First-principles data

r²SCAN predicts that Ge solute at the Σ9(114)[1-10] STGB in bcc Mo (one Mo atom replaced by solute per 0.84 nm² of GB, 1.9 Å from the boundary plane) (remark: this method missed its lab check) has an E_seg vs. substitutional solute in bulk Mo (E_seg < 0: segregation favored) of -0.36 eV. r²SCAN predicts that manganese at the coincidence-lattice interface between the (001) faces of Mo and TiN (most compressed Mo site substituted (one solute per 0.79 nm²), 8:9 commensurate cells, misorientation 45°, TiN strains -0.7% and -0.7%) (remark: not checked against measurements; an idealized interface, with no sites tried inside the TiN) has an E_seg vs. substitutional solute in bulk Mo (E_seg < 0: segregation favored) of -0.48 eV.